DFT results

Ti3CoS6 (R-3), (11-20) surface, 11.5 Å film
functional: r2SCAN
vacuum work function: 5.37 eV

SiP, nanosheet
functional: LDA
ionization energy: 6.05 eV

GaPd4La2As3 (P-4m2, no. 115), neutral Ga on the La site, 30-atom cell
functional: HSE06
near-Fermi-level density of states (DOS, window half-width ≈ 0.4 eV): 0.382 states/eV per atom

NiPt4Co2Fe3 (Pmm2, no. 25)
functional: PBEsol
near-Fermi-level density of states (DOS, window half-width ≈ 0.2 eV): 0.893 states/eV per atom
spin polarisation in the vicinity of the Fermi level: -53.03 %
GH: 108.7 GPa
VRH Young's modulus: 282.3 GPa
largest single-site spin moment (m_max): 2.905 μ_B
polycrystalline Poisson's ratio ν (Hill average): 0.299

Zn2CuPd3 (P4/mmm, no. 123), neutral Zn on the Pd site (next to 4 Cu, 6 Pd and 4 Zn), 24-atom cell
functional: r2SCAN
near-Fermi-level density of states (DOS, window half-width ≈ 0.4 eV): 0.317 states/eV per atom

HfMoFe4 (F-43m), neutral Mo vacancy, 24-atom cell, from the pure elements
functional: PBEsol
defect formation energy: 2.28 eV

Ag3RbSe2 (C2/m, no. 12), neutral Ag on the Rb site, 36-atom cell, from the pure elements
functional: HSE06
remark: doubtful: it includes the strain energy of another functional's geometry
defect formation energy: 2.72 eV

HgPb2S3 (C2/m, no. 12)
functional: HSE06
remark: doubtful
hole effective mass mh* harmonically averaged over directions: 0.402 m_e

Ge3O4(010) slab (Pbam, no. 55), 16.7 Å film
functional: HSE06
surface energy: 0.32 J m-2

ZnCa3(100) slab (Pnma, no. 62), 3.9 Å film
functional: r2SCAN
average nearest-neighbor distance: 3.141 Å
geometric slab thickness excluding atomic radii: 3.386 Å
shortest interatomic distance d_min: 3.045 Å

PdRb2Cl3I(110) slab (Amm2, no. 38), 8.2 Å film
functional: sX-LDA
computed Eg (direct): 2.302 eV

L12 Ir3Ta
functional: LDA
near-Fermi-level density of states (DOS, window half-width ≈ 0.2 eV): 0.388 states/eV per atom
average electron speed at the Fermi level: 5.970 10⁵ m/s

MgZn2SSe2 (Imm2), (100) surface, 9.9 Å film
functional: HSE06
computed electronic band gap: 3.17 eV

SnPdAg2 (P-6m2, no. 187), Cd-for-Pd substitution, 1 in 9
functional: vdW-DF2
remark: doubtful: it includes the strain energy of another functional's geometry
substitution energy: -0.53 eV

BiFeO4(110) slab (I4_1md, no. 109), 4.8 Å film
functional: r2SCAN
largest single-site spin moment (m_max): 2.166 μ_B

Ni4Pt5 (C2/m, no. 12)
functional: PET-OMat-S (machine-learned potential)
mean atomic volume: 13.6 A^3/atom